Simulation summary

Calculations on In2Ga2SSe3 (P3m1) (-1% biaxial strain in the (0001) plane) with PBE+D3(BJ) yield a conduction-band effective mass of 0.12 mₑ.
With DFT-LDA, we obtain for BeMg3Hg3S7 (#160) a conduction-band effective mass of 0.12 mₑ.
Calculations on Bi2VAsO8 (I-4) (+1.6% biaxial strain in the (110) plane) with DFT (PBE) (remark: doubtful) yield a conduction-band effective mass of 2.44 mₑ.
Calculations on FeS2 (#58) (lattice parameters set to FeSe2 values) with DFT (PBEsol) (remark: doubtful: the gap is so narrow that the bands may be inverted) yield a conduction-band effective mass of 1.53 mₑ.
Calculations on ordered W0.5Mo0.5O3 (#38) (+3% uniaxial strain parallel to [010]) with RPBE (remark: doubtful) yield a conduction-band effective mass of 0.55 mₑ.
With DFT (PBEsol), we obtain for Hf3GeO8 (#12) a conduction-band effective mass of 0.53 mₑ.
Calculations on InB2N2P (#156) with SCAN yield a conduction-band effective mass of 0.23 mₑ.
Calculations on tungstenite (WS2) (#194) with r2SCAN+rVV10 yield a conduction-band effective mass of 0.54 mₑ.